First-principles data

Q: What does HSE06//r2SCAN+rVV10 give for the removal of one surface atom as SiO(g) on initially unpassivated 4H-SiC(11-20) with 3.7 nm⁻² adsorbed O (1.07 nm² cell) (remark: not checked against measurements; a lower structure may exist; a rebuilt layer, which a real surface needn't reach; an upper bound)?
A: The removal energy of the most easily removed site found, with surface species providing any ligands is 6.35 eV.

Task: estimate the rev-vdW-DF2//r2SCAN+rVV10 result for the removal of one surface atom as GaCl3(g) on initially clean GaAs(110) after adsorption of 3.0 Cl atoms per nm² (1.35 nm² cell) (remark: not checked against measurements; a rebuilt layer, which a real surface needn't reach; an upper bound).
Answer: removal energy of the most easily removed site found, with surface species providing any ligands 3.93 eV